DFT results

[r2SCAN] Ba4Bi3O10 in I4/mmm, no. 139, (001)-oriented surface, O-terminated, with Ba beneath: tensile surface stress averaged over directions = 0.9 N/m
[PBE0] hexagonal La2O3 in P-3m1, no. 164, N dopant on an O site (NO) (remark: the host may rearrange around N_O(+7); N_O(+7) may not be converged): metastable transition level above valence band (+7/+6) = 1.26 eV
[r2SCAN with HSE06 band edges] sapphire (Al2O3), P interstitial (P_i): zero phonon line (hole capture at charge -1) = 4.55 eV, relaxation energy (hole capture at charge -1) = 1.50 eV, mean phonon energy (hole capture at charge -1) = 74 meV, lower bound on the Huang Rhys factor (hole capture at charge -1) = 20.2, classical barrier to nonradiative capture (hole capture at charge -1) = 1.55 eV, emission peak if radiative (hole capture at charge -1) = 3.05 eV
[HSE06] Tb2CuGe4O12 in P-1, (110) surface, ending in O over GeO, O and O, from the bulk band edges (remark: 4f levels left out): electron affinity = 3.64 eV
[r2SCAN] TiCuGe in Pnma, no. 62, (001)-oriented surface, Cu-terminated, with Ge beneath: work function = 4.53 eV
[r2SCAN+U] CaVxSn1−xO3 (x = 0.125) in Pnma, no. 62, disordered solid solution: mean sizes of spin moments in atomic spheres (V) = 0.79 μB
[r2SCAN with HSE06 band edges] Zn7P10 in Fdd2, no. 43, N dopant on a P site (NP), site 16b at 0.04 0.44 0.86: zero phonon line (hole capture at charge -2) = 1.73 eV, relaxation energy (hole capture at charge -2) = 0.59 eV, mean phonon energy (hole capture at charge -2) = 26 meV, classical barrier to nonradiative capture (hole capture at charge -2) = 0.55 eV, emission peak if radiative (hole capture at charge -2) = 1.14 eV, emission width at 300 K (hole capture at charge -2) = 0.43 eV
[r2SCAN] H-phase Ti2AlN, dilute La dopant (remark: it replaces Al): heat of solution at saturation = 2.36 eV, change of volume = 10.2 Å³ per solute atom